First-principles data

r²SCAN gives Rb₂SeCl₄Br₂ in I4/mmm, #139 an electron effective mass of 0.51 m₀. GGA-PBEsol gives K2BeO2 in I4/mmm an electron effective mass of 0.49 m₀. rVV10 predicts that W₂STe₂Se in Cm, #8 (remark: doubtful: it relaxed to a cell whose proportions differ from the given one's by over 8%) has an electron effective mass of 0.55 m₀. GGA-PBEsol gives Sr₂CaMgO₄ in Cmmm, #65 an electron effective mass of 0.34 m₀. GGA-PBEsol gives In₅AlP₆ in P3m1, #156 an electron effective mass of 0.08 m₀. r²SCAN+D3(BJ) gives Cs3RbCu2As2 in Pm an electron effective mass of 0.43 m₀. GGA-PBEsol predicts that CsRb2WO3F3 in R3 has an electron effective mass of 2.78 m₀. TASK gives Tl₂TeSeO₆F₂ in Pm, #6 an electron effective mass of 0.58 m₀. HLE16 predicts that NaCd₂InSe₄ in I4̄2m, #121 has an electron effective mass of 0.27 m₀. vdW-DF3-opt2 gives BeZn3SeTeS2 in Pmm2 an electron effective mass of 0.19 m₀. r²SCAN predicts that NaBaScWO6 in F-43m (remark: doubtful) has an electron effective mass of 0.64 m₀. TASK predicts that GaAlAsBi in Pmc2₁, #26 (remark: doubtful: the gap is so narrow that the bands may be inverted) has an electron effective mass of 0.04 m₀. r²SCAN predicts that LiHfRhSi in F4̄3m, #216 (remark: doubtful: two programs disagree under PBEsol) has an electron effective mass of 1.03 m₀. GGA-PBEsol predicts that InAl₅P₆ in C222, #21 (remark: doubtful) has an electron effective mass of 0.33 m₀. GGA-PBEsol gives LiAl₃As₂Se₂ in P4̄m2, #115 an electron effective mass of 0.36 m₀. HSE predicts that KGaGeSe4 in I-4 has an electron effective mass of 0.39 m₀. mTASK gives BaCaAuP in F4̄3m, #216 an electron effective mass of 0.20 m₀. r²SCAN gives CaLa₂TiO₆ in C2/m, #12 an electron effective mass of 1.56 m₀. r²SCAN gives CaSnTe₂ in P4/mmm, #123 an electron effective mass of 0.11 m₀. GFN1-xTB (tight binding) gives Ag2ZnI4 in P-42m an electron effective mass of 0.37 m₀. PBEsol+D3(BJ) predicts that CaMgGe in F4̄3m, #216 has an electron effective mass of 0.34 m₀. LDA+U gives PdHgF₆ in R3̄, #148 an electron effective mass of 2.05 m₀. r²SCAN predicts that TiSi₂C₃ in P3m1, #156 (remark: doubtful) has an electron effective mass of 0.79 m₀. rVV10 gives Al4SeS3Cl4 in P1 (remark: doubtful) an electron effective mass of 0.49 m₀. r²SCAN predicts that Rb₂LaBiTe₂S₂ in P2/m, #10 (remark: doubtful) has an electron effective mass of 0.26 m₀. r²SCAN gives Y₄Te₃Se₃S in C2, #5 an electron effective mass of 0.50 m₀. GAM predicts that GaAlTeS in P3m1, #156 has an electron effective mass of 0.25 m₀. GGA-PBEsol predicts that SbAsV₂O₈ in P2, #3 has an electron effective mass of 1.24 m₀. HLE16 gives ScIn₃O₆ in R3, #146 an electron effective mass of 0.37 m₀. r²SCAN predicts that GeZr₂C₃ in P3m1, #156 (remark: doubtful) has an electron effective mass of 0.59 m₀. optB88-vdW predicts that SrPbC₄N₄S₄ in C2, #5 has an electron effective mass of 0.80 m₀. AM05 predicts that HfSnGe₂O₈ in P2/m, #10 has an electron effective mass of 0.28 m₀.